- Y3CuSiS7 (P63): r²SCAN theoretical energy band gap 2.09 eV